We ran PET-OMAD-S (machine-learned potential) on TaSnTe4 in P2/m (remark: doubtful: it includes the strain energy of another functional's geometry) and found that its ΔEf is -0.21 eV per atom. When Be4I5Br3 in P1 (at 0.5 GPa) is calculated with PBE+D3(BJ) (remark: doubtful), the electron effective mass m* is 0.90 m₀. When InGaS₂ in P-6m2, no. 187 ((0001) plane strained biaxially by +2%, remaining dimensions unchanged) is calculated with PBE+rVV10L, the calculated E_gap is 0.70 eV. We ran DFT (PBEsol) on NbMoN₂ in P-6m2, no. 187 and found that its ΔEf is -0.93 eV per atom. When a two-dimensional crystal of WMoSe₄ (biaxially strained in plane by +3%) is calculated with DFT-LDA, the E_vac − E_VBM is 5.62 eV. We ran PET-OMat-S+D3(BJ) (machine-learned potential) on Bi4AsTe4I in C2/m (+1% biaxial strain in the (100) plane) and found that its atomic volume is 33.2 Å^3/atom. When SnGeSi₂O₈ in Cmm2, no. 35 (under biaxial strain of -1% in the (001) plane) is calculated with DFT (PBEsol), the atomic volume is 9.1 Å^3/atom. We ran DFT-LDA on a two-dimensional crystal of tantalum disulfide (TaS₂) and found that its work function φ is 6.17 eV. When MgZn₃O₄ in Pmc2₁, no. 26 (Pmc21-type order, 42% pairs of dissimilar atoms) is calculated with rigid-ion Morse (force field), the energy per atom referenced to the Pmn21 atomic arrangement is -0.219 meV/atom. When TaW₂Mo in C2/m, no. 12 (C2/m-type order, 67% pairs of dissimilar atoms) is calculated with EAM (force field), the atomic volume is 16.3 Å^3/atom. We ran PET-OMat-S (machine-learned potential) on Hf₃Mo₃CN₅ in P3m1, no. 156 and found that its ΔEf is -0.92 eV per atom. We ran PET-MAD-S 1.6 (machine-learned potential) on Hf2NbC2N in P3m1 (remark: without LO-TO splitting) and found that its ω_max(Γ) is 647 cm^-1. We ran BLYP+D3 on PbMg₂SeTe₂ in Imm2, no. 44 ([010] axis strained by +2%, remaining dimensions unchanged) and found that its calculated E_gap is 1.56 eV. When AgNiAsBr in R3m (at 4.5 GPa) is calculated with DFT (PBE), the atomic volume is 18.9 Å^3/atom. When HfTi₂N₃ in C2/m, no. 12 (under biaxial strain of +1.5% in the (001) plane) is calculated with DFT (PBEsol), the mean density of states in a window of roughly ±0.4 eV centred on EF is 0.392 states/eV per atom, the strain energy per atom is 7.538 meV/atom and the avg. in-plane stress (+ = tension) is 8.014 GPa. When ScTlGe in F-43m is calculated with PET-MAD-S 1.6 (machine-learned potential), the ΔEf is 0.23 eV per atom. We ran DFT (PBE) on Sr3HfZr2O9 in Cmmm and found that its atomic volume is 14.5 Å^3/atom. We ran PET-MAD-S 1.6 (machine-learned potential) on A15 Ti₃Ir and found that its lowest zone-center optical phonon frequency (negative if imaginary) is 121.2 cm^-1. When Al6NP5 in C222 is calculated with DFT (PBE), the atomic volume is 18.7 Å^3/atom. We ran r2SCAN meta-GGA on a two-dimensional crystal of CoNiO₄ (uniaxial Δa/a0 = +2%, with a the shortest lattice vector) and found that its maximum spin magnetic moment on a single atom is 0.896 μB, its strain energy per atom is 3.799 meV/atom and its in-plane uniaxial stress (+ tensile, − compressive) is 2.680 N/m. We ran DFT (PBE) on HfZr₃O₈ in Pmm2, no. 25 (under biaxial strain of -3% in the (001) plane) and found that its calculated E_gap is 4.33 eV. We ran r2SCAN meta-GGA on a two-dimensional crystal of SnBi₂Te₄ and found that its calculated E_gap is 0.97 eV. When PbZr3C2Ge2 in Cmm2 is calculated with DFT (PBEsol) (remark: doubtful: it includes the strain energy of another functional's geometry), the ΔEf is 0.18 eV per atom. We ran DFT (PBEsol) on TiGe in P6₃/mmc, no. 194 and found that its atomic volume is 20.9 Å^3/atom. We ran HSEsol on lanthanum tantalate (LaTaO₄) in Cmmm, no. 65 and found that its calculated minimum direct band gap is 4.183 eV. When Cs₂HfS₃ in P2₁/m, no. 11 is calculated with HSE06@PBE, the calculated minimum direct band gap is 2.548 eV. We ran DFT (PBEsol) on ScCu₂InO₄ in C2/m, no. 12 (under biaxial strain of -4.5% in the (010) plane) (remark: doubtful) and found that its reciprocal of the direction-averaged inverse hole effective mass is 1.689 m₀. When KTiO₃ in P4mm, no. 99 is calculated with r2SCAN meta-GGA (remark: doubtful: it includes the strain energy of another functional's geometry), the ΔEf is -2.45 eV per atom. We ran r2SCAN meta-GGA on SnWO₅ in Pmc2₁, no. 26 (remark: doubtful: it includes the strain energy of another functional's geometry) and found that its ΔEf is -1.89 eV per atom. When vacancy-ordered double perovskite cesium hexachlorotungstate(IV) is calculated with r2SCAN meta-GGA, the bulk modulus B is 13 GPa. When a two-dimensional crystal of BiSb₃Se₂Te₄ (uniaxial Δa/a0 = +1%, with a the shortest lattice vector) is calculated with HSE06@PBE, the E_vac − E_CBM is 4.21 eV. We ran PET-OMat-S (machine-learned potential) on IrCo₂Al in P4/mmm, no. 123 and found that its bulk modulus B is 192 GPa.